Computed values

[r2SCAN+SOC] ordered RuGe0.25Si0.75 (R3), Sb dopant on a Si site (Sb_Si), 1 out of 12 (remark: doubtful: it includes the strain energy of another functional's geometry): energy of substitution = 2.1 eV
[PET-OMat-S (machine-learned potential)] LaRhSi3 (I4mm), Ga substituting for Si (5-fold site), 1 in 15: energy of substitution = 0.2 eV
[GGA-PBEsol] BaTiO3 (Pm), La substituting for Ba, 1 in 6: energy of substitution = -1.4 eV
[GGA-PBE] ordered Sc0.25In0.5Al0.25N (P-42m), Hg dopant on an Al site (Hg_Al), 1 out of 4: energy of substitution = 5.9 eV
[r2SCAN+D3(BJ)] S3SeSnTi (P3m1), Bi dopant on a Se site (Bi_Se), 1 out of 4: energy of substitution = 2.0 eV
[GGA-PBE] VNb2CN2 (P-6m2), Bi substituting for V, 1 in 4 (remark: doubtful: it includes the strain energy of another functional's geometry): energy of substitution = 7.0 eV
[GGA-PBEsol] NiAs-type AsTi, Fe dopant on a Ti site (Fe_Ti), doped at 1 in 18, biaxially strained by -0.8% in the (0001) plane: energy of substitution = 2.1 eV
[r²SCAN] ThOSe (P4/nmm), S substituting for Se, 1 in 8: energy of substitution = -0.3 eV
[r²SCAN] TiNbAlC (P-3m1), W substituting for Ti, 1 in 8 (remark: doubtful): energy of substitution = 0.9 eV
[GGA-PBEsol] Al3Ru2 (I4/mmm), In dopant on an Al site (In_Al) (next to 9 Al and 5 Ru), 1 out of 27: energy of substitution = 1.8 eV
[r²SCAN] NbNiAl2 (I-4m2), Ga substituting for Al (site 2 of 2), 1 in 18: energy of substitution = 0.1 eV
[DFT-LDA] Cu4KS3 (P4/mmm), Se dopant on a S site (Se_S) (4-fold site), 1 out of 12 (remark: doubtful: it includes the strain energy of another functional's geometry): energy of substitution = 0.5 eV